- splitting of chemisorbed CH3CH2CH2 into adsorbed CH3CH2CH and a hydrogen adatom on Si-terminated Mo5Si3(110): harmonic transition-state theory on rev-vdW-DF2 (remark: this method missed its lab check on barriers; the barrier may be too low, as DFT didn't follow the whole path) log10 of the forward rate constant in s⁻¹ (200 °C) 6.0, log10 of the forward rate constant in s⁻¹ (300 °C) 7.2, log10 of the forward rate constant in s⁻¹ (400 °C) 8.1, log10 of the backward rate constant in s⁻¹ (300 °C, per site at unit coverages) 6.0